| Crystal | Case | Theory | Remark | Result |
|---|---|---|---|---|
| elementary step C2H6* → 2CH3* on the Ir(100) surface | - | harmonic transition-state theory on RPBE//rev-vdW-DF2 | only an estimate, as no saddle converged; the reactant is unbound in this method, so this means little | log10 of the forward rate constant in s⁻¹ (200 °C) -5.9; log10 of the forward rate constant in s⁻¹ (300 °C) -2.8; log10 of the forward rate constant in s⁻¹ (400 °C) -0.6 |
| CH3CH(CH3)OH* dissociating into CH3CH(CH2)OH* and H* on Mo (110) precovered with 1.1 methylbenzene per square nanometre | supercell area of 1.75 nm² | harmonic transition-state theory on r²SCAN+rVV10//rev-vdW-DF2 | the same calculation in rev-vdW-DF2 missed its lab check on clean surfaces' barriers; may be too fast, as any rise to the separated fragments isn't counted | log10 of the forward rate constant in s⁻¹ (200 °C) 5.4; log10 of the forward rate constant in s⁻¹ (300 °C) 6.6; log10 of the forward rate constant in s⁻¹ (400 °C) 7.5 |
| reaction NiH(tmeda)Cl* + H* → Ni(tmeda)Cl* + H2* on Al-terminated Ni2Al3(10-11) | tmeda: tetramethylethylenediamine | harmonic transition-state theory on optB88-vdW//rev-vdW-DF2 | the same calculation in rev-vdW-DF2 missed its lab check on barriers | log10 of the forward rate constant in s⁻¹ (200 °C, per site at unit coverages) -1.8; log10 of the forward rate constant in s⁻¹ (300 °C, per site at unit coverages) 0.9; log10 of the forward rate constant in s⁻¹ (400 °C, per site at unit coverages) 2.8; log10 of the backward rate constant in s⁻¹ (300 °C, per site at unit coverages) 4.3 |
| the reaction CH3CH2CH3* → CH3CHCH3* + H* on Al/Cu-terminated η2-CuAl(001) (axes b < c < a) | - | harmonic transition-state theory on r²SCAN+rVV10//rev-vdW-DF2 | the same calculation in rev-vdW-DF2 missed its lab check on barriers | log10 of the forward rate constant in s⁻¹ (200 °C) -1.2; log10 of the forward rate constant in s⁻¹ (300 °C) 1.1; log10 of the forward rate constant in s⁻¹ (400 °C) 2.7; log10 of the backward rate constant in s⁻¹ (300 °C, per site at unit coverages) 1.7; log10 of the reaction probability per collision from the gas (300 °C) -11.2 |
| surface reaction H2O_ads + I_ads → HI_ads + OH_ads on Al-terminated NiAl(100) | - | harmonic transition-state theory on rev-vdW-DF2 | this method missed its lab check on barriers; a lower minimum lies just before the saddle; no saddle was found on the path | log10 of the forward rate constant in s⁻¹ (200 °C, per site at unit coverages) 5.0; log10 of the forward rate constant in s⁻¹ (300 °C, per site at unit coverages) 6.5; log10 of the forward rate constant in s⁻¹ (400 °C, per site at unit coverages) 7.6 |
| H elimination from the amidinate complex Rh(Me-amd)(CO)2* to Rh(CH3NC(CH3)NCH2)(CO)2* + H* on the B-covered (23.5 per nm²) (111) face of rhodium | 1.57 nm² cell, Me-amd: N,N'-dimethylacetamidinate | harmonic transition-state theory on optB88-vdW//rev-vdW-DF2 | the same calculation in rev-vdW-DF2 missed its lab check on clean surfaces' barriers; the surface itself rearranges; an adsorbed state may be short-lived; the layer has a lower arrangement that the search missed; the search may have missed a lower arrangement of the layer | log10 of the forward rate constant in s⁻¹ (200 °C) 9.0; log10 of the forward rate constant in s⁻¹ (300 °C) 9.6; log10 of the forward rate constant in s⁻¹ (400 °C) 10.1 |
| the reaction Ru(CH2CHCH2)2(cod)* → Ru(CH2CHCH2)2* + cod* on Ru(0001) precovered with 10.1 H per nm² | 1.59 nm² cell, cod: 1,5-cyclooctadiene | harmonic transition-state theory on r²SCAN+rVV10//rev-vdW-DF2 | the same calculation in rev-vdW-DF2 missed its lab check on clean surfaces' barriers; the search may have missed a lower arrangement of the layer; DFT didn't follow the whole path; may be too fast, as any rise to the separated fragments isn't counted | log10 of the forward rate constant in s⁻¹ (200 °C) -2.0; log10 of the forward rate constant in s⁻¹ (300 °C) 0.8; log10 of the forward rate constant in s⁻¹ (400 °C) 2.8; log10 of the reaction probability per collision from the gas (300 °C, if the layer doesn't block it) -2.1 |
| dissociation of adsorbed SiCl2N(CH3)2 into adsorbed N(CH3)2 and SiCl2 on the (110) surface of tetragonal MoSi2, Mo/Si-terminated | - | harmonic transition-state theory on rev-vdW-DF2 | this method missed its lab check on barriers | log10 of the forward rate constant in s⁻¹ (200 °C) 3.4; log10 of the forward rate constant in s⁻¹ (300 °C) 5.1; log10 of the forward rate constant in s⁻¹ (400 °C) 6.3; log10 of the backward rate constant in s⁻¹ (300 °C, per site at unit coverages) 6.4 |
| reaction CoCp(CO)2* → Co(CO)2* + (Cp)* on Si-terminated CoSi2(111) precovered with 2.0 (Cp) per nm² | supercell area of 1.49 nm² | harmonic transition-state theory on optB88-vdW//rev-vdW-DF2 | the same calculation in rev-vdW-DF2 missed its lab check on clean surfaces' barriers; the layer rearranges into a higher form than its reference, and a lower one may exist; the search may have missed a lower arrangement of the layer; DFT didn't follow the whole path; may be too fast, as any rise to the separated fragments isn't counted | log10 of the forward rate constant in s⁻¹ (200 °C) 3.0; log10 of the forward rate constant in s⁻¹ (300 °C) 4.9; log10 of the forward rate constant in s⁻¹ (400 °C) 6.3 |
| surface reaction C2H5_ads → CH3CH_ads + H_ads on RuAl(110), Al/Ru termination | - | harmonic transition-state theory on RPBE//rev-vdW-DF2 | - | log10 of the forward rate constant in s⁻¹ (200 °C) 11.3; log10 of the forward rate constant in s⁻¹ (300 °C) 11.6; log10 of the forward rate constant in s⁻¹ (400 °C) 11.8; log10 of the backward rate constant in s⁻¹ (300 °C, per site at unit coverages) 8.6 |
| the reaction (MeCp)* → cyclo[C(CH3)CHCCHCH]* + H* on Al-terminated D023-ZrAl3(110) | - | harmonic transition-state theory on rev-vdW-DF2 | this method missed its lab check on barriers | log10 of the forward rate constant in s⁻¹ (200 °C) 1.3; log10 of the forward rate constant in s⁻¹ (300 °C) 3.3; log10 of the forward rate constant in s⁻¹ (400 °C) 4.7; log10 of the backward rate constant in s⁻¹ (300 °C, per site at unit coverages) 4.9 |
| reaction C2H2* → 2 CH* on Ru/Si-terminated CsCl-type RuSi(110) precovered with 14.4 Si per nm² | supercell area of 0.97 nm² | harmonic transition-state theory on optB88-vdW//rev-vdW-DF2 | the same calculation in rev-vdW-DF2 missed its lab check on clean surfaces' barriers; the surface itself rearranges; an adsorbed state may be short-lived; the barrier may be too high, as the path starts above the reactants' lowest state | log10 of the forward rate constant in s⁻¹ (200 °C) -7.4; log10 of the forward rate constant in s⁻¹ (300 °C) -3.7; log10 of the forward rate constant in s⁻¹ (400 °C) -1.1; log10 of the backward rate constant in s⁻¹ (300 °C, per site at unit coverages) -15.4 |
| the reaction CC(O)CHC(CF2)O* → CCCHC(CF2)O* + O* on Al/Cu-terminated θ-CuAl2(101) | - | harmonic transition-state theory on RPBE//rev-vdW-DF2 | - | log10 of the forward rate constant in s⁻¹ (200 °C) 6.7; log10 of the forward rate constant in s⁻¹ (300 °C) 8.0; log10 of the forward rate constant in s⁻¹ (400 °C) 8.9; log10 of the backward rate constant in s⁻¹ (300 °C, per site at unit coverages) -1.1 |
| the reaction HfH(cyclo[CCHCHCHCH])* → HfH* + cyclo[CCHCHCHCH]* on Hf/N-terminated HfN(100) | - | harmonic transition-state theory on optB88-vdW//rev-vdW-DF2 | the same calculation in rev-vdW-DF2 missed its lab check on barriers; DFT didn't follow the whole path | log10 of the forward rate constant in s⁻¹ (200 °C) -9.3; log10 of the forward rate constant in s⁻¹ (300 °C) -5.4; log10 of the forward rate constant in s⁻¹ (400 °C) -2.7; log10 of the backward rate constant in s⁻¹ (300 °C, per site at unit coverages) 8.5 |
| reaction Ni(tmeda)Cl2* → NiCl2* + tmeda* on Ni/Si-terminated NiSi(010) (axes b < a < c) | tmeda: tetramethylethylenediamine | harmonic transition-state theory on rev-vdW-DF2 | this method missed its lab check on barriers; the surface itself rearranges; it probably has a faster way to split; further bonds break past the saddle | log10 of the forward rate constant in s⁻¹ (200 °C) 5.2; log10 of the forward rate constant in s⁻¹ (300 °C) 6.9; log10 of the forward rate constant in s⁻¹ (400 °C) 8.1; log10 of the backward rate constant in s⁻¹ (300 °C, per site at unit coverages) 3.8; log10 of the reaction probability per collision from the gas (300 °C) 0.0 |